First-principles data

α-cristobalite SiO2(101) surface with 4.9 single silanol groups per nm², band of the torsion of OH bonded to Si (mixed with the bend of SiH bonded to two N and O; the lower in wavenumber of 2 such; one mode per cell) at the reacting site after the step Hf-O-H* + SiH(NMe2)3 → Hf-O-SiH(NMe2)2* + HNMe2 (earlier: HfCl4 binds at O-H and loses Cl as HCl, then H2O replaces the grafted group's Cl with OH, releasing HCl (three times)), 1.6 nm² per periodic cell by rev-vdW-DF2 (remark: not checked against measurements; the product may have lower forms) => out-of-plane IR intensity per cell 3.9 km/mol